| formula | symmetry | case | method | avg. NN distance rNN [angstrom] | z_max − z_min of the slab's atomic positions [angstrom] | smallest interatomic separation [angstrom] |
|---|---|---|---|---|---|---|
| W2GeSi3 | Immm | (010) surface, 11.9 Å film | DFT-r2SCAN | 2.560 | 11.06 | 2.437 |